Calculated properties

DFT-HSE06 gives the (010) surface of Y2ScZr3N6 (space group C2/m) (9.8 Å film) a work function of 2.58 eV.
r2SCAN+D3(BJ) gives Bi2Sb2STe5 (space group Cm) a lattice constant a of 7.406 Å, a lattice constant b of 4.276 Å and a lattice constant c of 20.45 Å.
DFT-PBEsol gives a fluorite-type NpH2(111) slab (film thickness 8.9 Å) (remark: not the ground state) a theoretical band gap of 0.00 eV.
DFT-PBEsol predicts that the (010) surface of TeSe (space group P212121) (6.6 Å film) has a surface energy of 0.13 J/m2.